| crystal | symmetry | case | functional | remark | surface energy γ [J/m2] |
|---|---|---|---|---|---|
| NiCu2 | Immm, orthorhombic | (010) slab, 10.6 Å slab | r2SCAN | - | 2.09 |
| beta-MoSi2 | P6222 | (0001) surface, 11.0 Å film | LDA | doubtful: it includes the strain energy of another functional's geometry | 2.40 |
| WSiGe | P3_212, trigonal | (0001) slab, 11.1 Å slab | r2SCAN | - | 1.58 |
| δ-Ni2Al3 | P-3m1 | (10-10) surface, 10.5 Å film | MEAM (force field) | - | 1.66 |
| Mg5ZnO6 | C2/m, monoclinic | (100) slab, 4.5 Å slab | PW91 | doubtful: it includes the strain energy of another functional's geometry | 2.43 |
| rock-salt lithium hydride | - | (001) slab, 22.1 Å slab | r2SCAN | - | 0.39 |
| ordered Mg0.5Zn0.5O | P3m1, trigonal | (11-20) slab, 4.9 Å slab | PBE | doubtful: it includes the strain energy of another functional's geometry | 1.35 |
| Mg2ZnO3 | Immm | (001) surface, 9.1 Å film | PBE | - | 1.98 |